First-principles data

- half-Heusler ZrNiBi(110) surface, slab thickness = 4.4 Å: GGA-PBEsol WF 4.06 eV
- PtSbSe(100) surface in Pmn2_1, slab thickness = 10.2 Å: r²SCAN+D3(BJ) WF 4.79 eV
- TiTa2Nb2(100) surface in C2/m, slab thickness = 13.4 Å: GGA-PBEsol WF 3.95 eV
- LaN2(010) surface in C2/c, slab thickness = 8.2 Å: HSE06 hybrid DFT WF 2.35 eV
- TiAu3Zn2 in P4/mmm, (110) surface, 10.8 Å film: WC WF 4.49 eV
- TaNb8 in I4/mmm, (100) surface, 19.6 Å film: r2SCAN meta-GGA WF 3.55 eV
- In8Sn3(110) surface in C2/m, slab thickness = 4.3 Å: HSE06 hybrid DFT WF 4.10 eV
- Ni3In4(110) surface in C2/m, slab thickness = 11.6 Å: r2SCAN meta-GGA WF 4.20 eV
- Sc2SiS in R-3m, (11-20) surface, 9.2 Å film: r²SCAN+rVV10 WF 4.12 eV
- BaCd, (110)-cut slab, thickness of about 9 Å, with substitution of the outermost Ba by Ca: HSE06 hybrid DFT WF 3.05 eV
- NpS in Fm-3m, (001) surface, 13.5 Å film: PBEsol+SOC WF 2.86 eV
- Ta2Mo5(0001) surface in R-3m, slab thickness = 6.4 Å: r²SCAN+SOC WF 3.96 eV
- ZrAgAl, (001)-cut slab, around 11 Å in thickness, indices relative to the ordered structure's axes: HSE06 hybrid DFT WF 3.83 eV
- RhPd3(100) surface in I4/mmm, slab thickness = 3.9 Å: r2SCAN meta-GGA (remark: doubtful) WF 5.00 eV
- ScZr2Co(110) surface in Pnma, slab thickness = 7.6 Å: GGA-PBEsol WF 3.90 eV
- YZr5N6(010) surface in C2/m, slab thickness = 14.6 Å: r²SCAN+SOC WF 2.59 eV
- TiPo in P63/mmc, (10-10) surface, 9.7 Å film: r2SCAN meta-GGA WF 3.86 eV
- Pt8In(001) surface in I4/mmm, slab thickness = 7.9 Å: r2SCAN meta-GGA WF 5.43 eV
- Ag7Cu(100) surface in Cmmm, slab thickness = 11.7 Å: DFT-LDA WF 4.68 eV
- Ca2PtAu(010) surface in Amm2, slab thickness = 5.8 Å: HSE06 hybrid DFT WF 3.05 eV
- Ag3Sn, (100) film, about 9 Å thick ({11-20} on the underlying hexagonal axes), with Au for the outermost Ag: HSE06 hybrid DFT WF 4.56 eV
- TiRu2Ge, (110)-cut slab, ~8 Å thick: HSE06 hybrid DFT WF 4.25 eV
- Ta4Mo3(0001) surface in R-3m, slab thickness = 6.5 Å: HSE06 hybrid DFT WF 3.76 eV
- Ti4AgZn, (110)-cut slab, thickness of about 8 Å, with substitution of the outermost Ag by Au: r2SCAN meta-GGA (remark: doubtful: the cells may be in different spin or electronic states, so their differences needn't come from the stated change) WF 3.98 eV